According to PET-OMAD-S (machine-learned potential), Ga substituting for Si (site 2 of 2) in Ti10Ge3Si3 in Amm2 (1 in 6) has a substitution energy of 0.96 eV.

According to r2SCAN meta-GGA, Rh substituting for Ge in A15 V3Ge in Pm-3n (1 in 8) has a substitution energy of 0.09 eV.

At the MACE-MPA-0 (machine-learned potential) level, Ru incorporated on the Fe sublattice in Ir2Fe in P-3m1, no. 164 (1-in-9 replacement) shows a substitution energy of 0.17 eV.

At the r2SCAN meta-GGA level, I incorporated on the Se sublattice (site 1 of 2) in Pd5Se4 in P21/c, no. 14 (1-in-16 replacement) shows a substitution energy of 0.60 eV.

According to MACE-MPA-0 (machine-learned potential), Pd substituting for P in Ag3PSe4 in Pmn21 (1 in 4) (remark: doubtful: it relaxed to a cell whose proportions differ from the given one's by over 8%) has a substitution energy of 0.95 eV.

At the DFT (PBEsol) level, Zn incorporated on the Al sublattice (site 3 of 3) in Al5GaP6 in P-4m2, no. 115 (1-in-20 replacement) shows a substitution energy of 1.49 eV.

At the PET-OMat-S (machine-learned potential) level, As incorporated on the Te sublattice in MgTe in F-43m, no. 216 (1-in-16 replacement) shows a substitution energy of 1.30 eV.

At the HSE06 hybrid DFT level, Fe incorporated on the Mn sublattice (site 2 of 2) in Bi2MnS4 in P-1, no. 2 (1-in-4 replacement) (remark: not the ground state) shows a substitution energy of 0.84 eV.